{"compound": "BZrN2Cl", "space_group": "No. 119", "system": "(100) facet, t_film = 5.9 Å", "method": "DFT-r2SCAN", "surface energy [J/m²]": 0.76}
{"compound": "Pt4Cu3Al", "space_group": "No. 12", "system": "(100) facet, t_film = 5.9 Å", "method": "DFT-PBEsol", "surface energy [J/m²]": 2.14}
{"compound": "Y2NiGe6", "space_group": "Amm2", "system": "(010) surface, 5.9 Å film", "method": "DFT-r2SCAN", "surface energy [J/m²]": 1.16}
{"compound": "Sr3AsSb", "space_group": "No. 59", "system": "(100) facet, t_film = 9.5 Å", "method": "DFT (LDA)", "remark": "doubtful: it includes the strain energy of another functional's geometry", "surface energy [J/m²]": 0.94}
{"compound": "ScFeAl2", "space_group": "No. 123", "system": "(110) facet, t_film = 6.2 Å", "method": "DFT-r2SCAN", "surface energy [J/m²]": 1.50}
{"compound": "Pd8AuSn2", "space_group": "No. 71", "system": "(001) facet, t_film = 17.9 Å", "method": "MACE-MPA-0 (machine-learned potential)", "surface energy [J/m²]": 1.33}
{"compound": "Hf2NbCN2", "space_group": "I4mm", "system": "(110) surface, 4.5 Å film", "method": "DFT-HSE06", "remark": "doubtful: it includes the strain energy of another functional's geometry", "surface energy [J/m²]": 1.61}
{"compound": "Mg4Sc3Ag", "space_group": "No. 123", "system": "(110) facet, t_film = 12.3 Å", "method": "DFT-PBEsol", "surface energy [J/m²]": 1.09}
{"compound": "ZrMo2SiC4", "space_group": "P3m1", "system": "(11-20) surface, 5.1 Å film", "method": "HISS+SOC", "remark": "doubtful: it includes the strain energy of another functional's geometry", "surface energy [J/m²]": 2.19}
{"compound": "SrMgGe", "space_group": "Pnma", "system": "(100) surface, 11.6 Å film", "method": "optPBE-vdW", "remark": "doubtful: it includes the strain energy of another functional's geometry", "surface energy [J/m²]": 1.12}
{"compound": "Y2CN2O2", "space_group": "No. 164", "system": "(11-20) facet, t_film = 3.7 Å", "method": "DFT-PBEsol", "surface energy [J/m²]": 0.89}
{"compound": "wurtzite AlP", "space_group": "P63mc", "system": "(11-20) surface, 3.9 Å film", "method": "revTPSS", "remark": "doubtful: it includes the strain energy of another functional's geometry", "surface energy [J/m²]": 0.74}
{"compound": "PtPd6Au2", "space_group": "C2/m", "system": "(100) surface, 12.5 Å film", "method": "MACE-MPA-0 (machine-learned potential)", "surface energy [J/m²]": 1.46}
{"compound": "MgLa2Co2", "space_group": "No. 71", "system": "(010) facet, t_film = 5.7 Å", "method": "rMS-RPBEl", "remark": "doubtful: it includes the strain energy of another functional's geometry", "surface energy [J/m²]": 0.79}
{"compound": "ZrAuGa", "space_group": "No. 186", "system": "(11-20) facet, t_film = 4.4 Å", "method": "AM05", "remark": "doubtful: it includes the strain energy of another functional's geometry", "surface energy [J/m²]": 1.69}
{"compound": "La2SbSe", "space_group": "No. 166", "system": "(11-20) facet, t_film = 11.1 Å", "method": "vdW-DF-cx", "remark": "doubtful: it includes the strain energy of another functional's geometry", "surface energy [J/m²]": 1.12}
{"compound": "Zr4ZnIn", "space_group": "No. 12", "system": "(100) facet, t_film = 14.6 Å", "method": "DFT-HSE06", "remark": "doubtful: it includes the strain energy of another functional's geometry", "surface energy [J/m²]": 2.27}
{"compound": "Fe2PtNi", "space_group": "No. 166", "system": "(11-20) facet, t_film = 3.9 Å", "method": "MACE-MPA-0 (machine-learned potential)", "surface energy [J/m²]": 1.99}
{"compound": "In2GaAlS6", "space_group": "No. 15", "system": "(010) facet, t_film = 7.8 Å", "method": "r²SCAN+rVV10", "surface energy [J/m²]": 0.44}
{"compound": "BeHgS2", "space_group": "No. 31", "system": "(010) facet, t_film = 7.6 Å", "method": "DFT-PBEsol", "surface energy [J/m²]": 0.33}
{"compound": "LiCNS", "space_group": "No. 62", "system": "(010) facet, t_film = 7.3 Å", "method": "r²SCAN+D3(BJ)-ATM", "surface energy [J/m²]": 0.22}
{"compound": "Ag3BrI2", "space_group": "No. 44", "system": "(010) facet, t_film = 20.2 Å", "method": "DFT-r2SCAN", "surface energy [J/m²]": 0.10}
{"compound": "SrTaF7", "space_group": "P21/m", "system": "(010) surface, 10.8 Å film", "method": "DFT-HSE06", "surface energy [J/m²]": 0.23}
{"compound": "ordered InP0.5As0.5", "space_group": "No. 31", "system": "(100) facet, t_film = 8.5 Å", "method": "DFT-HSE06", "surface energy [J/m²]": 0.60}